## Cd2SSe in P3m1
HSE06 results
theoretical minimum direct band gap: 1.714 eV

## Mg3HfTi2N6 in C2/m
HSE06 results
theoretical minimum direct band gap: 2.438 eV

## gamma-tungsten trioxide
HSE12s results
theoretical minimum direct band gap: 2.824 eV
measured: smallest direct gap 3.5 eV (direct optical gap, photoelectrochemical)

## Al5P4As in I-4m2
ωB97X results
remark: doubtful: the k-mesh, or the interpolation on it, may be too coarse
theoretical minimum direct band gap: 7.778 eV

## wurtzite silicon carbide, +1.5% shear strain between [1-100] and [0001]
HSE06 results
theoretical minimum direct band gap: 5.117 eV
measured: unstrained SiC (3C, F-43m): smallest direct gap 6.0 eV (298 K)

## Cd5STe4 in I-4
TASK results
theoretical minimum direct band gap: 1.932 eV

## Ag2CdGeTe2Se2 in C2, -0.75% biaxial strain in the (100) plane
HSE12 results
theoretical minimum direct band gap: 1.014 eV

## CsHS in I4mm
HSE06 results
theoretical minimum direct band gap: 3.968 eV